DFT results

Crystal & Space group & Functional & Remark & Result \\
\hline
half-Heusler LiZnAs & F-43m & PBEsol & - & G_H 44.01 GPa; E_Hill 106.2 GPa; elastic constant C11 110.1 GPa; elastic constant C12 35.63 GPa; elastic constant C44 49.18 GPa \\
Mg3Y3IrSi2 & P-62m & PET-OMat-S (machine-learned potential) & - & G_H 51.04 GPa; E_Hill 125.5 GPa; elastic constant C11 137.3 GPa; elastic constant C12 40.32 GPa; elastic constant C13 52.20 GPa; elastic constant C33 130.9 GPa \\
CdZr2N & R-3m & PET-OMat-S (machine-learned potential) & - & G_H 59.22 GPa; E_Hill 150.1 GPa; elastic constant C11 213.4 GPa; elastic constant C12 58.98 GPa; elastic constant C13 62.39 GPa; elastic constant C33 175.5 GPa \\
LaPdIn2Si & Imm2 & PET-OMat-S (machine-learned potential) & - & G_H 31.17 GPa; E_Hill 81.81 GPa; polycrystalline Poisson's ratio ν (Hill average) 0.312; longitudinal wave velocity of the polycrystalline aggregate 3.927 km s⁻¹; transverse acoustic velocity v_T in polycrystalline form 2.052 km s⁻¹; elastic Debye temperature θ_D 241.9 K \\
AuSn2Sb & R-3m & PET-OMAD-S (machine-learned potential) & - & G_H 21.09 GPa; E_Hill 57.19 GPa; elastic constant C11 95.38 GPa; elastic constant C12 43.78 GPa; elastic constant C13 58.62 GPa; elastic constant C33 83.03 GPa \\
Cr2InB2 & Cmmm & PET-OMat-S (machine-learned potential) & - & G_H 83.76 GPa; E_Hill 214.4 GPa; ω_max(Γ) of the simulation cell 884.2 cm^-1; polycrystalline Poisson's ratio ν (Hill average) 0.280; longitudinal wave velocity of the polycrystalline aggregate 6.123 km s⁻¹; transverse acoustic velocity v_T in polycrystalline form 3.384 km s⁻¹ \\
Ag2PbTe3 & Imm2 & PET-OMat-S (machine-learned potential) & - & G_H 7.96 GPa; E_Hill 22.19 GPa; polycrystalline Poisson's ratio ν (Hill average) 0.394; longitudinal wave velocity of the polycrystalline aggregate 2.695 km s⁻¹; transverse acoustic velocity v_T in polycrystalline form 1.125 km s⁻¹; elastic Debye temperature θ_D 115.3 K \\
Co2SnGe2 & P-3m1 & SevenNet-l3i5 (machine-learned potential) & - & G_H 23.05 GPa; E_Hill 64.43 GPa; elastic constant C11 136.7 GPa; elastic constant C12 77.78 GPa; elastic constant C13 84.02 GPa; elastic constant C33 197.7 GPa \\
Cs4BiAsSb4 & Fmm2 & PBEsol & - & G_H 3.52 GPa; E_Hill 9.32 GPa; polycrystalline Poisson's ratio ν (Hill average) 0.324; longitudinal wave velocity of the polycrystalline aggregate 1.688 km s⁻¹; transverse acoustic velocity v_T in polycrystalline form 0.863 km s⁻¹ \\
Cu2AgNi3O6 & C2/m & SevenNet-l3i5 (machine-learned potential) & doubtful: the cell is unstable against strain in DFT & G_H 35.19 GPa; E_Hill 97.24 GPa; polycrystalline Poisson's ratio ν (Hill average) 0.382; longitudinal wave velocity of the polycrystalline aggregate 5.243 km s⁻¹; transverse acoustic velocity v_T in polycrystalline form 2.295 km s⁻¹; elastic Debye temperature θ_D 352.3 K \\
Sc2ZnGeO6 & R-3 & PBEsol & - & G_H 64.96 GPa; E_Hill 170.7 GPa; elastic constant C11 286.7 GPa; elastic constant C12 153.0 GPa; elastic constant C13 79.19 GPa \\
Ca3Li2Al & P4/mmm & PET-MAD-S 1.6 (machine-learned potential) & - & G_H 15.30 GPa; E_Hill 37.36 GPa; elastic constant C11 37.84 GPa; elastic constant C12 13.67 GPa; elastic constant C13 16.64 GPa; elastic constant C33 31.20 GPa \\
Hf3TiCN3 & Immm & PET-MAD-S 1.6 (machine-learned potential) & - & G_H 153.9 GPa; E_Hill 379.4 GPa; polycrystalline Poisson's ratio ν (Hill average) 0.233; longitudinal wave velocity of the polycrystalline aggregate 6.168 km s⁻¹; transverse acoustic velocity v_T in polycrystalline form 3.641 km s⁻¹; elastic Debye temperature θ_D 533.7 K \\
CaCuRuGe2 & I-4m2 & PET-OMat-S (machine-learned potential) & - & G_H 38.35 GPa; E_Hill 100.8 GPa; elastic constant C11 128.5 GPa; elastic constant C12 64.09 GPa; elastic constant C13 74.23 GPa; elastic constant C33 134.9 GPa \\
SrAgZn2Sn & Imm2 & PET-MAD-S 1.6 (machine-learned potential) & - & G_H 20.67 GPa; E_Hill 54.78 GPa; polycrystalline Poisson's ratio ν (Hill average) 0.325; longitudinal wave velocity of the polycrystalline aggregate 3.498 km s⁻¹; transverse acoustic velocity v_T in polycrystalline form 1.782 km s⁻¹; elastic Debye temperature θ_D 209.9 K \\
Ac2YTl3Te6 & C2/m & PET-MAD-S 1.6 (machine-learned potential) & - & G_H 16.61 GPa; E_Hill 41.26 GPa; ω_max(Γ) of the simulation cell 144.1 cm^-1; mixing energy relative to AcTlTe2 and YTlTe2 in the R-3m structure 13.86 meV atom⁻¹; polycrystalline Poisson's ratio ν (Hill average) 0.242; longitudinal wave velocity of the polycrystalline aggregate 2.665 km s⁻¹ \\
Ni4AuAl3 & P4/mmm & PET-OMat-S (machine-learned potential) & - & G_H 50.83 GPa; E_Hill 137.7 GPa; elastic constant C11 181.0 GPa; elastic constant C12 143.4 GPa; elastic constant C13 149.4 GPa; elastic constant C33 179.5 GPa \\
β-magnesium pyrophosphate & - & PBEsol & - & G_H 67.32 GPa; E_Hill 171.3 GPa; polycrystalline Poisson's ratio ν (Hill average) 0.273; longitudinal wave velocity of the polycrystalline aggregate 8.271 km s⁻¹; transverse acoustic velocity v_T in polycrystalline form 4.625 km s⁻¹ \\
MoSi2C3 & I-4m2 & PET-OMAD-S (machine-learned potential) & - & G_H 74.04 GPa; E_Hill 199.0 GPa; elastic constant C11 335.6 GPa; elastic constant C12 104.5 GPa; elastic constant C13 171.7 GPa; elastic constant C33 356.6 GPa \\
Ga3P2As & Pmn2_1 & r2SCAN & - & G_H 54.54 GPa; E_Hill 134.2 GPa; polycrystalline Poisson's ratio ν (Hill average) 0.230; H_V (empirical estimate) 8.235 GPa; longitudinal wave velocity of the polycrystalline aggregate 5.844 km s⁻¹ \\
CsRbHgGeSe4 & I222 & PET-OMAD-S (machine-learned potential) & - & G_H 9.80 GPa; E_Hill 25.47 GPa; ω_max(Γ) of the simulation cell 259.8 cm^-1; mixing energy relative to Rb2HgGeSe4 and Cs2HgGeSe4 in the I-42m structure 2.406 meV atom⁻¹; polycrystalline Poisson's ratio ν (Hill average) 0.299; longitudinal wave velocity of the polycrystalline aggregate 2.482 km s⁻¹ \\
Li3Zr3PdPt2Ga3 & Imm2 & PBEsol & - & G_H 67.97 GPa; E_Hill 174.9 GPa; ω_max(Γ) of the simulation cell 407.2 cm^-1; mixing energy relative to LiZrPtGa and LiZrPdGa in the F-43m structure 0.026 meV atom⁻¹; polycrystalline Poisson's ratio ν (Hill average) 0.287; longitudinal wave velocity of the polycrystalline aggregate 5.026 km s⁻¹ \\
Ca3BeN2O & P4/mmm & SevenNet-0 (machine-learned potential) & - & G_H 38.04 GPa; E_Hill 99.49 GPa; elastic constant C11 151.3 GPa; elastic constant C12 40.43 GPa; elastic constant C13 53.81 GPa; elastic constant C33 182.8 GPa \\
Ta2GaB & R3m & PET-OMAD-S (machine-learned potential) & - & G_H 92.49 GPa; E_Hill 234.9 GPa; elastic constant C11 276.4 GPa; elastic constant C12 97.45 GPa; elastic constant C13 129.8 GPa; elastic constant C33 265.5 GPa \\